{"compound": "CaYPt2In4", "space_group": "Amm2", "method": "DFT-r2SCAN", "width of hyperbolic range [eV]": 0.00, "mean interband ε2 from 800 to 2500 nm": 28}
{"compound": "Fe3Co2", "space_group": "P4/mmm", "method": "DFT-r2SCAN", "width of hyperbolic range [eV]": 0.00, "mean interband ε2 from 800 to 2500 nm": 22}
{"compound": "Ca1 Pt6 Sc5", "space_group": "Cmmm", "method": "DFT-r2SCAN", "width of hyperbolic range [eV]": 0.00, "mean interband ε2 from 800 to 2500 nm": 16}
{"compound": "Al2 Pt7 Sn1", "space_group": "I4/mmm", "method": "DFT-r2SCAN", "width of hyperbolic range [eV]": 0.00, "mean interband ε2 from 800 to 2500 nm": 53}
{"compound": "Al1 Au6 Mg5", "space_group": "Immm", "method": "DFT-r2SCAN", "width of hyperbolic range [eV]": 0.00, "mean interband ε2 from 800 to 2500 nm": 35}
{"compound": "Ca4BiSbN", "space_group": "I4mm", "method": "r2SCAN+rVV10", "width of hyperbolic range [eV]": 0.00, "mean interband ε2 from 800 to 2500 nm": 9.4}
{"compound": "Cu2 Si1 Zn1", "space_group": "R3m", "method": "DFT-r2SCAN", "width of hyperbolic range [eV]": 0.00, "mean interband ε2 from 800 to 2500 nm": 59}
{"compound": "Au2 Cu1 Sc3", "space_group": "P4/mmm", "method": "DFT-r2SCAN", "width of hyperbolic range [eV]": 0.00, "mean interband ε2 from 800 to 2500 nm": 21}
{"compound": "Ga2 La1 Pt1 Zn1", "space_group": "Imm2", "method": "DFT-r2SCAN", "width of hyperbolic range [eV]": 0.00, "mean interband ε2 from 800 to 2500 nm": 37}
{"compound": "Ag2 Ba1 In5", "space_group": "Immm", "method": "DFT-r2SCAN", "width of hyperbolic range [eV]": 0.00, "mean interband ε2 from 800 to 2500 nm": 52}
{"compound": "LaMg11Cu", "space_group": "C2/m", "method": "DFT-r2SCAN", "width of hyperbolic range [eV]": 0.00, "mean interband ε2 from 800 to 2500 nm": 60}
{"compound": "Pd4 Sc1", "space_group": "Imma", "method": "DFT-r2SCAN", "width of hyperbolic range [eV]": 0.00, "mean interband ε2 from 800 to 2500 nm": 32}